orthorhombic Hf3SnN in Cmcm | PET-OMat-S (machine-learned potential) | elastic Debye temperature: 277.6 K
trigonal ordered Sr0.5Ca0.5AuBi in P3m1, (1+1) SL | LDA | density of states within about 0.4 eV of the Fermi level: 0.199 states/eV per atom
hexagonal ordered AlAs0.5P0.5 in P-6m2, (3+3) SL | GFN1-xTB (tight binding) | volume: 17 Å³ per atom
rhombohedral Ti2Co3Ir3 in R-3m, (2+2) SL | SevenNet-l3i5 (machine-learned potential) | volume: 13 Å³ per atom
trigonal InSnCu2 in P-3m1, (4+4) SL | HSE06 | density of states within about 0.4 eV of the Fermi level: 0.308 states/eV per atom
trigonal ordered PdPtSi0.5Ge0.5 in P3m1, (2+2) SL | r2SCAN | density: 12.51 g/cm³ | mean distance to the nearest neighbour: 2.474 Å | lattice constant a: 4.036 Å | lattice constant c: 13.25 Å | mean distance from Ge to its 7 nearest neighbours: 2.510 Å | mean distance from Si to its 7 nearest neighbours: 2.466 Å
tetragonal AgCuCdSnS4 in I-4 | PBEsol | formation energy: -0.4 eV per atom
tetragonal Mg2Cd2CoCu3 in P4mm, (1+1) SL | PBEsol | density: 7.291 g/cm³ | mean distance to the nearest neighbour: 2.666 Å | lattice constant a: 4.435 Å | lattice constant c: 6.056 Å | mean distance from Mg to its 14 nearest neighbours: 2.852 Å | mean distance from Cd to its 14 nearest neighbours: 2.874 Å